ZnTe (P6422), Ta substituting for Zn, 1 in 12 | HSE06 | unit cell dimension a: 4.264 Å | cell length c: 9.835 Å | average distance from the dopant site to its 4 nearest neighbors: 2.880 Å | ΔV<sub>atom</sub>/V<sub>atom</sub>: -0.602 %